Calculated properties

According to r²SCAN, Sc_Ti (site 2 of 2) in Ti8GaC4 (C2/m) (site fraction 1/16) has a substitution energy of 0.27 eV. According to PET-OMat-S (machine-learned potential), Hf substituting for Ca (9-fold site) in Ca3Ni2Ga3 (P21/m) (1 in 12) has a substitution energy of 0.27 eV. According to r²SCAN, Mg_Ag in silver gallium ditelluride (P-4m2) (site fraction 1/8) has a substitution energy of -1.03 eV. At the optB88-vdW level, K_Sr in strontium tin oxide (Imma) (site fraction 1/6) (remark: doubtful: it includes the strain energy of another functional's geometry) shows a substitution energy of 4.79 eV. According to r²SCAN, Mg_Zn in BaZnPb (P6_3/mmc) (site fraction 1/8) has a substitution energy of 0.03 eV. According to MACE-MPA-0 (machine-learned potential), Ga_Rh in SrRhPF (P4/nmm) (site fraction 1/8) has a substitution energy of 1.27 eV. At the OFR2 level, As_P in potassium difluorophosphate (Pnma) (site fraction 1/4) (remark: doubtful: it includes the strain energy of another functional's geometry) shows a substitution energy of 3.80 eV. At the r²SCAN level, As_Ge (4-fold site) in La2Au4GaGe3 (C222) (site fraction 1/9) shows a substitution energy of 0.02 eV. At the r2SCAN+D3(BJ)-ATM+SOC level, Ag substituting for Rh in HfZrMoRh (P4mm) (1 in 8) (remark: doubtful: it includes the strain energy of another functional's geometry) shows a substitution energy of 1.69 eV. According to GGA-PBEsol, Ni substituting for Co (next to 8 Si) in MoCo3Si5 (I-4m2) (1 in 12) has a substitution energy of 0.06 eV. According to GGA-PBEsol, Zn_Ga in Be2CuGaTe4 (I-42m) (site fraction 1/4) has a substitution energy of 0.21 eV. At the MACE-MPA-0 (machine-learned potential) level, Sc_Ti in TiV5W2 (I4/mmm) (site fraction 1/4) shows a substitution energy of 1.20 eV.